Calculated properties

According to HLE17, manganese on the ruthenium site (Mn_Ru) in cubic intermetallic RuPd7 (Fm-3m) (1 of 4 replaced) (remark: doubtful) has a M_tot per cell of 10.48 Bohr magnetons.
At the HSE06 level, the (001) surface of LiTiSi2O6 (C2/c) (7.4 Å film) shows a surface energy σ of 1.88 J m-2.
According to LDA, NbRuIr2 (P4/mmm) has a density of states N(E) averaged over approximately EF ± 0.4 eV of 0.701 states/eV per atom.
At the r2SCAN level, the neutral carbon interstitial (C_i) in orthorhombic tantalum pentoxide (Cmmm) (28-atom cell, μi = μi(pure element)) shows a defect formation enthalpy ΔHf of 3.75 eV.